First-principles data

monoclinic palladium silver oxide PdAgO2 in P2/m, (001) slab, 14.0 Å film / DFT (r2SCAN) / mean distance to the nearest neighbour: 2.035 Å / distance between the film's outermost nuclei: 12.81 Å / shortest distance between two atoms: 1.985 Å
hexagonal intermetallic CaMg6Y in P-6m2, neutral Mg vacancy defect (site 2 of 2), 48-atom cell, from the pure elements / AM05 (remark: doubtful: it includes the strain energy of another functional's geometry) / defect formation energy: 1.14 eV
monoclinic AsSb3Te3 in C2/m, neutral antisite Te on the Sb sublattice (site 3 of 3), 42-atom cell, from the pure elements / rVV10 / defect formation energy: 0.91 eV
tetragonal titanium tantalum nitride Ti4TaN4 in I4/m / DFT (r2SCAN) / density of states within about 0.4 eV of the Fermi level: 0.398 states/eV per atom
monoclinic intermetallic Ti8Pd2CoCu in C2/m / MACE-MPA-0 (machine-learned potential) / shear modulus (Hill average): 51.29 GPa / Young's modulus (Hill average): 138.1 GPa / highest zone-centre vibration of the computed cell: 308.6 cm⁻¹ / energy of mixing from Ti4PdCu and Ti4PdCo in the Cmmm structure: 6.558 meV/atom / Poisson's ratio (Hill average): 0.346 / longitudinal speed of sound in a polycrystal: 5.827 km/s
tetragonal cesium molybdenum fluoride Cs2MoF5 in P4/mmm, neutral F vacancy defect (5-fold site), 32-atom cell / TM / net spin moment of the cell: 1 μB / largest spin moment on one atom: 2.901 μB
Ta3Au2 in I4/mmm, (001) surface, 15.2 Å film / hybrid DFT (HSE06) (remark: doubtful: it includes the strain energy of another functional's geometry) / surface energy: 1.85 J/m²
Sc2Se3 in P-3m1, sheet, 2 layers / r2SCAN+D3(BJ) / ionization potential: 6.65 eV